Computed values

- cubic SnZr7 (Fm-3m): r²SCAN (remark: metallic, and in good metals electrons carry most of the heat) Pugh's ductility index (B/G) 2.63, P-wave velocity V_P 4.61 km/s, transverse speed of sound 2.32 km/s, average elastic wave velocity v_m 2.60 km/s, Debye temperature T_D 273 K, minimum phonon thermal conductivity 0.64 W/(m K)